Simulation summary

formula & space group & system & theory & result \\
\hline
cubic Sr-Ag-Ga compound Sr$_2$AgGa & Fm$\bar{3}$m & - & HSEsol & calculated band gap 0.00 eV \\
trigonal rubidium silver telluride (RbAg$_3$Te$_2$) & P$\bar{3}$m1 & +1.6% biaxial strain in the (0001) plane & r²SCAN+D4 & calculated smallest valence-to-conduction band gap at the same k-point 2.275 eV \\